First-principles data

Task: estimate the PBEsol ΔSCF on r2SCAN+rVV10 geometries result for a Cl atom (bonded to Hf, and to Hf of the surface) of intact adsorbed HfCl4 on amorphous HfO2 with 6.7 OH per nm² (coverage 0.84 per nm²) (remark: not checked against measurements; one small patch, and a learned potential made the glass).
Answer: Cl 2p3/2 CLS vs. Hf-bonded Cl in gas-phase HfCl$_{4}$ -2.96 eV

Q: What does dielectric-dependent range-separated hybrid r2SCAN give for the O adatom on free-standing monolayer SnSe (puckered) (remark: a further charge may be stable)?
A: The q$_{max}$ (stable charge states) is 2 e and the lowest stable charge state is -2 e.

Task: estimate the r2SCAN+rVV10 on rev-vdW-DF2 geometries result for an ordered monolayer of the silanetriol C11H26O3Si (O-H* + R-Si(OH)3 → O-Si(OH)2R* + H2O, R = undecyl) on hydroxylated α-quartz SiO$_{2}$(0001) (9.7 geminal silanols/nm²) (3.25 molecules per square nanometre, with 2 in the computational cell) (remark: not checked against measurements; the silanes aren't cross-linked; includes a rearrangement of the surface).
Answer: monolayer formation energy per molecule from the uncoated substrate and the vapor (negative values favorable) -1.25 eV

Q: What does DFT-r2SCAN give for Fe on Ga's site with added H near the interface of amorphous SiO2 on amorphous InGaZnO4 (model 2) (4.1 Å into the amorphous InGaZnO4 from interface 1) (remark: one site in one model; not checked against measurements)?
A: The energy gain on capture of a free H atom (positive if bound) without change of the charge state +1 is 4.09 eV, the binding energy with respect to atomic H (positive = exothermic binding) at E$_{F}$ = E$_{V}$ + E$_{g}$/2 of amorphous InGaZnO$_{4}$ is 3.87 eV and the hydrogen binding energy (positive when bound, relative to the free atom) for E$_{F}$ at the bottom of the conduction band of amorphous InGaZnO$_{4}$ is 3.12 eV.

Task: estimate the ωB97M-V//ωB97X-D3(BJ) result for the gas-phase dissociation BCl3(NH3) → BCl2(NH3) + Cl (remark: not checked against measurements).
Answer: 0 K bond dissociation energy 5.09 eV

Q: What does scalar-relativistic LDA give for a free pair of neutral sulfur and barium atoms (b = 0 trajectory on the lowest electronic state found, as a function of relative translational energy) (remark: not checked against measurements)?
A: The distance of closest approach r$_{0}$ at E = 1000 eV is 0.582 Å and the distance of closest approach r$_{0}$ at E = 3000 eV is 0.3935 Å.

Q: What does B3LYP-D4/C-PCM with no outer waters give for C$_{6}$H$_{16}$NO$_{3}$(1+) (solvent: water) (singlet, protonated at alcohol O ×3 and amine N; ligand, in any protonation state: triethanolamine)?
A: The bond length r(O-H) at the H bearing the most positive charge is 0.969 Å and the zero-point energy is 615.0 kJ/mol.

Q: What does r2SCAN+rVV10 give for oxygen-deficient B-doped rutile TiO$_{2}$ (2 Ti-site B and 1 O vacancy in 16 f.u.) (stress-free P1 structure, lowest-energy arrangement identified) (remark: not checked against measurements)?
A: The fractional contribution of oxygen to the valence band edge is 0.97, the Ti weight at the conduction band minimum (CBM) is 0.94 and the O weight at the conduction band minimum (CBM) is 0.06.

Q: What does DFT-r2SCAN give for an N dangling bond (backed by two Si) with O in place of the N near the interface of nitrided SiO2 on Si(001) (2.0 Å into the amorphous SiO2 from interface 2) (remark: one site in one model; shallow levels aren't counted)?
A: The q for all E$_{F}$ within the Si band gap is 0.00 e.

Q: What does HSE06-D3(BJ)//r2SCAN+rVV10 give for the reaction N-H* + Mo(NtBu)2(NMe2)2 → N-Mo(NtBu)2(NMe2)* + HNMe2 (first ligand exchange) on β-Si3N4(0001) with 6.0 NH2 and 6.0 NH per nm² (1.50 nm² cell) (remark: r2SCAN+rVV10 missed its lab check on barriers)?
A: The activation energy from the adsorbed state is 0.89 eV, the E$_{TS}$ relative to separated reactants is 0.04 eV and the reverse barrier from the adsorbed products is 0.61 eV.

Task: estimate the LAK ΔSCF on r2SCAN geometries result for an O atom (of a hydroxyl; neighbours Ga at 1.85 Å (which has 4 O), Ga at 2.14 Å (5 O); H at 0.992 Å; 0.99 Å from the defect) at interstitial H (charge +1; as a hydroxyl; nearest metals Ga at 2.3 Å, Ga at 2.6 Å, In at 2.8 Å, In at 3.1 Å and In at 3.1 Å) in InGaZnO$_{4}$ (amorphous, quench rate = 3 K/ps) (remark: a learned potential made the glass; without the cell's charged background, about 0.2 eV higher per unit of positive charge).
Answer: E$_{B}$(O 1s) − ⟨E$_{B}$(O 1s, defect-free film)⟩ 1.57 eV

Q: What does HSE06//r2SCAN+rVV10 give for the reaction O(surface) + 1/2 S2(g) → S(surface) + 1/2 O2(g) on initially bare bixbyite In2O3(111), after replacing 1.7 O per nm² by S (simulation cell with a 1.78 nm² cross-section parallel to the surface) (remark: not checked against measurements)?
A: The mean reaction energy between zero coverage and this coverage is 0.26 eV.

Q: What does DFT-r2SCAN give for an O atom (of a hydroxyl; neighbours Ga at 2.02 Å (which has 5 O), Ga at 2.02 Å (5 O), Zn at 2.29 Å (5 O); H at 0.971 Å; 0.97 Å from the defect) at interstitial H (charge -1; as a hydroxyl; nearest metals Ga at 2.5 Å, Ga at 2.6 Å, Zn at 2.7 Å, Zn at 2.7 Å and Zn at 3.0 Å) in amorphous In-Ga-Zn oxide (In:Ga:Zn = 2:1:2) (remark: such values missed their lab check; a learned potential made the glass; it may ionize in a larger cell; metals trap two of the electrons, and in HSE06 such forms are almost never as stable as charge +1; includes a lasting rearrangement of the glass)?
A: The electric quadrupole coupling constant C_Q of the O-17 nucleus is -6.52 MHz and the EFG asymmetry parameter η is 0.77.

Task: estimate the DD-r2SCAN result for Ga$_{\mathrm{P}}$ in InP (total spin moment of 0 μB in the +4 charge state and 1 μB in the +3 charge state, with a metastable structure in the +3 charge state) (remark: it has rearranged away from the named sites; one charge is never the lowest (negative U); such barriers missed their lab check, and real ones can be far lower).
Answer: classical hole capture barrier at charge +3 from the configuration coordinate diagram 0.00 eV and Marcus-theory energy barrier to hole capture, initial charge +3 0.00 eV

Task: estimate the RPBE//rev-vdW-DF2 result for BCl adsorbed on the Co (0001) facet (remark: the same calculation in rev-vdW-DF2 missed its lab check).
Answer: ΔE$_{form}$ with BH$_{3}$, HCl and H$_{2}$ gases as the energy reference -1.61 eV

Q: What does LDA + Kubo-Greenwood on PBEsol geometries give for chemical (antisite) disorder in tetragonal Ta$_{2}$Si (I4/mcm, tetragonal) (long-range order parameter S = 0.74, with 1 fully ordered and 0 fully disordered, static lattice, directionally averaged) (remark: not checked against measurements; spin-orbit coupling, which is left out, would probably raise it)?
A: The residual (zero-temperature) resistivity is 148 μΩ cm.

Q: What does DD-r2SCAN + one-dimensional multiphonon theory with HSE06 coupling give for Mn on Si's site in zinc-blende SiGe (F-43m) (an ordered alloy, net spin 2 μB at charge +1 and 3 μB at charge 0) (remark: may be a broken-symmetry spin state; the carrier changes its orbital on the way; from an extrapolated curve; such values missed their lab check badly, and real capture can be far faster)?
A: The direct multiphonon hole capture cross-section at 300 K, charge state 0 is 3.1e-15 cm².

Task: estimate the ωB97M-V/SMD//B3LYP-D4 with no outer waters result for [TiF$_{6}$]3- in aqueous media (octahedral, S = 1/2).
Answer: net atomic charge of titanium from intrinsic atomic orbitals 1.45 e, IAO charge per coordinated F (avg.) -0.74 e and spin population at the Ti center 0.93

Task: estimate the r2SCAN-D4//ωB97X-D3(BJ) result for the gas-phase dissociation TeH(OEt) → Te(OEt) + H (remark: not checked against measurements).
Answer: 0 K bond dissociation energy 2.56 eV

Q: What does DD-PBE0 on HSE06 geometries give for interstitial F next to interstitial H in wurtzite GaN (P63mc) (charge +1, spin 1/2, about C1 symmetry, nucleus: N with 4 Ga at 1.93 to 1.96 Å, 2.56 Å from the atom with the most spin) (remark: a lower, rearranged state exists)?
A: The ¹⁴N Fermi contact hyperfine constant is 11.9 MHz, the dipolar hyperfine coupling T of ¹⁴N (A∥ = A$_{iso}$ + 2T) is 4.32 MHz, the ¹⁴N nuclear quadrupole coupling constant is 0.56 MHz and the net unpaired spin inside the atomic Voronoi polyhedron is 0.077 electrons.

Task: estimate the PBE0-D3(BJ) result for the gas-phase reaction AsH2(SiH3) → AsH2 + SiH3.
Answer: reactant As-Si distance to the leaving group 2.365 Å, total bond order to the leaving ligand (Wiberg-Mayer analysis) 1.02, relaxed stretching force constant of the bond being broken 165 N/m, sum of Bader atomic charges over the leaving ligand in the reactant 0.42 e and electronic dissociation energy to frozen fragments 281 kJ/mol

Q: What does DFT-r2SCAN give for an O atom (bonded to 1 In, 2 Ga and 1 Zn at 1.86 to 2.17 Å) in a-InGaZnO (In:Ga:Zn = 4:2:3) (defect-free, melt-quenched sample 1) (remark: such values missed their lab check; a learned potential made the glass)?
A: The electric quadrupole coupling constant C_Q of the O-17 nucleus is 2.96 MHz and the EFG asymmetry parameter η is 0.84.

Q: What does DFT-HSE06 give for Cl$_{\mathrm{i}}$ in CuAu-I GaAlAs$_{2}$ (ordered phase of the alloy) (remark: a lower state may be missing; this method missed its lab check)?
A: The highest thermodynamically stable charge state is 1 e and the minimum stable charge state is -1 e.

Q: What does r2SCAN+rVV10 give for the reaction Cl* + SiMe3(NMe2) → NMe2* + SiMe3Cl (SiMe3(NMe2) = (dimethylamino)trimethylsilane) on Si(100)-(2×1) with two Cl per dimer, one on each dimer atom (cell footprint 1.18 nm²) (remark: this method missed its lab check on barriers; a higher saddle may lie on the way)?
A: The activation barrier from the adsorbed state is 1.86 eV and the E$_{TS}$ relative to the separated reactants is 1.40 eV.